Calculated properties

At the WC level, Bi2CoLa (space group P4/nmm, tetragonal) (remark: doubtful: it includes the strain energy of another functional's geometry) shows a formation energy of -0.44 eV/atom.
According to DFT (PBEsol), Pb3SeTe2 (space group Cmmm, orthorhombic) (pressure: 8 GPa) has an average DOS within approximately ±0.2 eV of the Fermi level of 0.528 states/eV per atom.
According to HSE06 hybrid DFT, Br6Li2Pt (space group Fm-3m, cubic) has a calculated energy gap of 2.02 eV.
According to HSE06 hybrid DFT, AlO6ScZn3 (space group R3m, rhombohedral) (pressure: 4.5 GPa) has a calculated energy gap of 3.96 eV.
According to MACE-MPA-0 (machine-learned potential), CGaIr3 (space group Pm-3m, cubic) has a polycrystalline longitudinal elastic wave velocity v_l of 4.309 km s⁻¹, a transverse sound velocity v_t of the polycrystalline aggregate of 1.888 km s⁻¹ and a Debye characteristic temperature from elastic data of 267.1 K.
At the DFT (PBEsol) level, YCoMn (space group Pmma) shows a lowest q = 0 optical phonon frequency ν_opt (minus sign if imaginary) of 103.8 cm-1.
According to r2SCAN+D3(BJ), C10H34N4Li2O22P4 (space group P-1) has a theoretical density of 1.825 g/cm³, a mean nearest-neighbour distance of 1.139 Å, a cell parameter along the b axis of 6.625 Å, a length of lattice vector c of 15.50 Å and a mean bond length between the Li site and its 5 nearest neighbours of 2.093 Å.
According to r2SCAN meta-GGA, Au8Cd3 (space group C2/m, monoclinic) has a theoretical density of 15.96 g/cm³, a mean nearest-neighbour distance of 2.915 Å, a lattice parameter a of 9.414 Å, a cell parameter along the b axis of 4.109 Å, a length of lattice vector c of 10.61 Å and an angle β between the conventional lattice vectors a and c of 104.2 °.